Crystal & Symmetry & System & Functional & Remark & Result \\
\hline
tetragonal CuAl2 & I4/mmm & - & LDA (VWN)+SOC & - & D(E) averaged from about 0.2 eV below to about 0.2 eV above E_F 0.364 states/eV per atom; average v_F 11.57 10⁵ m/s \\
ZrSnS2Se2 & Cm & -1.2% biaxial strain in the (100) plane & LDA & - & D(E) averaged from about 0.2 eV below to about 0.2 eV above E_F 0.204 states/eV per atom; elastic strain energy 2.370 meV atom⁻¹; mean in-plane normal stress in the tension-positive convention -1.477 GPa \\
delta-Pd2Al3 & P-3m1 & - & LDA (VWN) & - & D(E) averaged from about 0.2 eV below to about 0.2 eV above E_F 0.232 states/eV per atom \\
trigonal TaSnSe4 & P-3m1 & (0001) biaxial strain, ε_∥ = +3%, ε_⊥ = 0 & PBEsol & - & D(E) averaged from about 0.2 eV below to about 0.2 eV above E_F 0.406 states/eV per atom \\
CuBiTe2 & R3m & - & PBE+D3(BJ) & - & D(E) averaged from about 0.2 eV below to about 0.2 eV above E_F 0.308 states/eV per atom \\
cubic GaSe & F-43m & - & r2SCAN & - & D(E) averaged from about 0.2 eV below to about 0.2 eV above E_F 0.733 states/eV per atom; average v_F 4.223 10⁵ m/s \\
rhombohedral TaNb4N5 & R-3m & pressurized to 12 GPa & r²SCAN+rVV10 & - & D(E) averaged from about 0.2 eV below to about 0.2 eV above E_F 0.449 states/eV per atom \\
CsCl-type CoAl & - & uniaxially strained by +0.75% along [001] & PBE & - & D(E) averaged from about 0.2 eV below to about 0.2 eV above E_F 0.403 states/eV per atom \\
Ag & Im-3m & - & PW91 & doubtful & D(E) averaged from about 0.2 eV below to about 0.2 eV above E_F 0.278 states/eV per atom \\
monoclinic ZrTi3Si4 & Pm & -0.75% equibiaxial strain in (001) & LDA & - & D(E) averaged from about 0.2 eV below to about 0.2 eV above E_F 0.308 states/eV per atom \\
cubic In2Cu & Fm-3m & P = 20 GPa, initial space group I4/mmm & LDA & - & D(E) averaged from about 0.2 eV below to about 0.2 eV above E_F 0.268 states/eV per atom; average v_F 13.43 10⁵ m/s \\
hexagonal WNbO4 & P-6m2 & -3% equibiaxial strain in (0001) & vdW-DF2 & - & D(E) averaged from about 0.2 eV below to about 0.2 eV above E_F 0.427 states/eV per atom \\
hexagonal NbWS4 & P-6m2 & -1% equibiaxial strain in (0001) & GFN1-xTB (tight binding) & - & D(E) averaged from about 0.2 eV below to about 0.2 eV above E_F 0.715 states/eV per atom; elastic strain energy 1.806 meV atom⁻¹; mean in-plane normal stress in the tension-positive convention -1.970 GPa \\
cubic LaB6 & Pm-3m & uniaxially strained by -0.75% along [001] & optB88-vdW & - & D(E) averaged from about 0.2 eV below to about 0.2 eV above E_F 0.121 states/eV per atom; elastic strain energy 0.832 meV atom⁻¹; uniaxial stress (tension positive) -3.495 GPa \\
monoclinic IrPdNi2Si4 & Pm & - & PBE & - & D(E) averaged from about 0.2 eV below to about 0.2 eV above E_F 0.283 states/eV per atom \\
cubic BaMoO3 & - & +1% equibiaxial strain in (110) & PBEsol & doubtful: the k-mesh, or the interpolation on it, may be too coarse & D(E) averaged from about 0.2 eV below to about 0.2 eV above E_F 0.381 states/eV per atom \\
monoclinic Hf2ZrSe5Te & Cm & -3% equibiaxial strain in (100) & PBE+D3(BJ) & doubtful & D(E) averaged from about 0.2 eV below to about 0.2 eV above E_F 0.166 states/eV per atom \\
orthorhombic TaMoB4 & Pmmm & - & PBE & - & D(E) averaged from about 0.2 eV below to about 0.2 eV above E_F 0.386 states/eV per atom \\
PtCo3Ge2Si2 & Pm & - & rSCAN & doubtful: the average over energy may be far from the value at the Fermi level itself, and can even change the other way & D(E) averaged from about 0.2 eV below to about 0.2 eV above E_F 0.361 states/eV per atom \\
Co3In2Bi2 & C2/m & - & PBEsol & - & D(E) averaged from about 0.2 eV below to about 0.2 eV above E_F 1.013 states/eV per atom; spin polarisation in the vicinity of the Fermi level -34.07 %; maximum local spin moment 0.555 μB \\
rhombohedral CdZnO2 & R-3m & - & PBEsol & - & D(E) averaged from about 0.2 eV below to about 0.2 eV above E_F 0.014 states/eV per atom; G_H 50.79 GPa; VRH Young's modulus 138.1 GPa; E − E(R3m) 10.26 meV atom⁻¹; ν_H 0.359; longitudinal wave velocity of the polycrystalline aggregate 5.465 km s⁻¹ \\
tetragonal CoNiSi4 & P4/mmm & +1% equibiaxial strain in (001) & LDA & - & D(E) averaged from about 0.2 eV below to about 0.2 eV above E_F 0.183 states/eV per atom \\
hexagonal Na2CuSbO4 & P-6m2 & - & revPBE & - & D(E) averaged from about 0.2 eV below to about 0.2 eV above E_F 0.260 states/eV per atom \\
LaMnPS & P4/nmm & at 4 GPa & LDA & - & D(E) averaged from about 0.2 eV below to about 0.2 eV above E_F 0.645 states/eV per atom; spin polarisation in the vicinity of the Fermi level -5.30 %; maximum local spin moment 1.391 μB \\